Calculated properties

Compound	Space group	System	Method	Remark	Result
K2IrCl2Br4	C2/m, no. 12	(001) surface plane, t_film = 5.8 Å	TASK	-	density of states within about 0.2 eV of the Fermi level 0.620 states/eV per atom; spin polarisation near the Fermi level -97.99 %; largest spin moment on one atom 0.657 μB
SrCuNiP2	I-4m2, no. 119	(100) surface plane, t_film = 12.0 Å	HSE06	-	density of states within about 0.2 eV of the Fermi level 0.280 states/eV per atom
LaYInGa	F-43m, no. 216	(110) surface plane, t_film = 7.9 Å	r2SCAN+SOC	-	density of states within about 0.2 eV of the Fermi level 1.111 states/eV per atom
Ti2Pt2Pd	P4/mbm	(100) surface, 14.6 Å film	rMS-RPBEl	-	density of states within about 0.2 eV of the Fermi level 0.779 states/eV per atom
Sb3Te2Se2	C2/m, no. 12	-	optB88-vdW	-	density of states within about 0.2 eV of the Fermi level 0.392 states/eV per atom
YRh2Bi2	Pmmn, no. 59	-	PBEsol	-	density of states within about 0.2 eV of the Fermi level 0.593 states/eV per atom
MgAgZn2	I-4m2, no. 119	(100) surface plane, t_film = 8.2 Å	PBEsol	-	density of states within about 0.2 eV of the Fermi level 0.349 states/eV per atom
Y2CuTe	Cmcm, no. 63	(110) surface plane, t_film = 7.9 Å	r²SCAN	-	density of states within about 0.2 eV of the Fermi level 0.974 states/eV per atom
NbIr	P4/mmm	(101) surface, 6.9 Å film	r²SCAN	doubtful: the cells may differ in a second way, such as a distortion that only some of them made, so their differences needn't come from the stated change	density of states within about 0.2 eV of the Fermi level 0.961 states/eV per atom
Mg2Sc2Ir4B	I4/mmm, no. 139	(101) surface plane, t_film = 14.0 Å	HSE12s	-	density of states within about 0.2 eV of the Fermi level 0.193 states/eV per atom
ErS	Fm-3m	(110) surface, 9.7 Å film	PBEsol	not the ground state; doubtful: the cells may be in different spin or electronic states, so their differences needn't come from the stated change	density of states within about 0.2 eV of the Fermi level 3.266 states/eV per atom
Ca2RhGeSn	C2/m, no. 12	-	r2SCAN+D3(BJ)	-	density of states within about 0.2 eV of the Fermi level 0.394 states/eV per atom
Ti2Al	P-62m	(10-10) surface, 13.0 Å film	PBEsol	-	density of states within about 0.2 eV of the Fermi level 0.817 states/eV per atom
Mg3PtPd	-	(001) film, about 9 Å thick ({110} on the underlying tetragonal axes), with Ag for the outermost Mg	r²SCAN	-	density of states within about 0.2 eV of the Fermi level 0.314 states/eV per atom
CaLaS2	-	(110) thin film, ~12 Å thick ({100} of the parent cubic lattice), outermost Ca replaced by Sr	HSEsol	-	density of states within about 0.2 eV of the Fermi level 0.274 states/eV per atom
Ta3Al2	P4/mbm	(101) surface, 10.8 Å film	r2SCAN+SOC	-	density of states within about 0.2 eV of the Fermi level 0.473 states/eV per atom
Hf3MoRu2	-	(110) thin film, thickness ≈ 11 Å, Co substituted for the outermost Ru	r²SCAN	-	density of states within about 0.2 eV of the Fermi level 0.904 states/eV per atom
VCrFeSi	F-43m	(110) surface, 8.0 Å film	r²SCAN	doubtful	density of states within about 0.2 eV of the Fermi level 0.591 states/eV per atom; spin polarisation near the Fermi level -20.22 %; largest spin moment on one atom 3.221 μB
ScMnSi	P4/nmm, no. 129	(100) surface plane, t_film = 9.4 Å	HSE06	-	density of states within about 0.2 eV of the Fermi level 0.300 states/eV per atom; spin polarisation near the Fermi level 3.25 %; largest spin moment on one atom 3.696 μB
BaIr2In5	Immm, no. 71	(100) surface plane, t_film = 6.5 Å	PBEsol	-	density of states within about 0.2 eV of the Fermi level 0.530 states/eV per atom
MnAu3	-	(100) thin film, thickness ≈ 8 Å, Ag substituted for the outermost Au	r²SCAN	-	density of states within about 0.2 eV of the Fermi level 0.438 states/eV per atom; largest spin moment on one atom 4.477 μB
Ti3W3Al2	R32	-	HSEsol	-	density of states within about 0.2 eV of the Fermi level 0.688 states/eV per atom
Pd8SbSe2	C2/m	(100) surface, 7.0 Å film	HISS	-	density of states within about 0.2 eV of the Fermi level 0.247 states/eV per atom
Zr3Co2PdAl3	P-62m, no. 189	(10-10) surface plane, t_film = 18.0 Å	HSE06	-	density of states within about 0.2 eV of the Fermi level 0.541 states/eV per atom
BaMgAg	I4/mmm, no. 139	(100) surface plane, t_film = 7.1 Å	PBEsol+D3(BJ)	-	density of states within about 0.2 eV of the Fermi level 0.733 states/eV per atom
Rh3In4	R-3m	(0001) surface, 7.2 Å film	PBEsol	-	density of states within about 0.2 eV of the Fermi level 0.584 states/eV per atom
IrSnS4	C2/m	-	OFR2	-	density of states within about 0.2 eV of the Fermi level 0.756 states/eV per atom
SrScSn	P4/nmm, no. 129	(100) surface plane, t_film = 7.2 Å	r²SCAN	-	density of states within about 0.2 eV of the Fermi level 1.370 states/eV per atom
Pd3Au2In2Sn	R3m, no. 160	-	r²SCAN	-	density of states within about 0.2 eV of the Fermi level 0.339 states/eV per atom
Ti3Al7	C2/m, no. 12	(110) surface plane, t_film = 3.7 Å	r2SCAN+rVV10	-	density of states within about 0.2 eV of the Fermi level 0.662 states/eV per atom
IrPdCuGa	F-43m, no. 216	(110) surface plane, t_film = 10.6 Å	optB88-vdW	-	density of states within about 0.2 eV of the Fermi level 0.560 states/eV per atom
ScZr4N5	I4/m, no. 87	-	OFR2	-	density of states within about 0.2 eV of the Fermi level 0.284 states/eV per atom